First-principles data

rev-vdW-DF2 predicts that monoclinic InGeS3 in C2/m, no. 12 has an average electron effective mass of 0.30 m0.
DFT-HSE06 gives tetragonal AlMnPd6 in P4/mmm, no. 123 a density of states within about 0.2 eV of the Fermi energy of 0.482 states/eV per atom, a spin polarization around the Fermi energy of -44.41 % and a max. atomic spin moment ms of 4.468 Bohr magnetons.
DFT-PBEsol predicts that monoclinic Fe2Pt2PdNi2 in C2/m, no. 12 has a density of states within about 0.2 eV of the Fermi energy of 0.912 states/eV per atom, a spin polarization around the Fermi energy of -49.72 % and a max. atomic spin moment ms of 2.850 Bohr magnetons.
MACE-MPA-0 (machine-learned potential) gives Ti2TaNbCo2Al10 in I4/mmm an enthalpy of formation of -0.3 eV/atom.
DFT-HSE06 gives cubic Rb3RhH6 in Fm-3m, no. 225 (at 3 GPa) an average electron effective mass of 0.54 m0.
DFT-HSE06 gives monoclinic IrRu4Ni3 in P2/m, no. 10 a density of states within about 0.2 eV of the Fermi energy of 0.811 states/eV per atom, a modulus of rigidity (Hill average) of 162.4 GPa, a polycrystalline Young's modulus (Hill) of 413.2 GPa, a VRH Poisson's ratio of 0.272, a longitudinal acoustic velocity (polycrystalline average) of 6.354 km/s and a S-wave velocity of the polycrystalline material of 3.554 km/s.
DFT-r2SCAN predicts that orthorhombic zinc germanium dinitride (+2.25% uniaxial strain along [100], other dimensions held) has an average nearest-neighbor distance of 1.913 Å, a shortest N–neighbor distance in the first coordination shell of 1.864 Å and a longest center-to-vertex distance in the N coordination polyhedron of 2.068 Å.
DFT (LDA) predicts that Mg2B3 in C2/m (on the lattice of Mg2C3) (remark: doubtful: a control may not isolate what it is meant to, or may not be quite as described) has a density of states within about 0.2 eV of the Fermi energy of 0.225 states/eV per atom.